- HexSH adsorbed on amorphous Al2O3 with 7.2 OH per nm², coverage 0.45 per nm², intact: HSE06-D3//r²SCAN+rVV10 (remark: not checked against measurements; one small patch, and a learned potential made the glass; the surface is metastable, as it has a lower form) adsorption energy (negative if bound) -1.16 eV
- HF adsorbed on the Al/Ir-terminated IrAl(110) surface: optB88-vdW//rev-vdW-DF2 (remark: the same calculation in rev-vdW-DF2 missed its lab check) adsorption energy E$_{ads}$ (negative = bound) -0.29 eV